DFT results

According to r2SCAN with HSE06 band edges, hydrogen at an interstitial site in orthorhombic PtGeSe [Pca2<sub>1</sub>, #29] has a transition level ε(0/1+) measured from the VBM of 0.85 eV and a donor ionization energy (0/1+) of 0.01 eV. According to DFT (r2SCAN), the Heusler Co<sub>2</sub>TiGe(111) surface (Ti termination above Co) has a workfunction of 3.0 eV.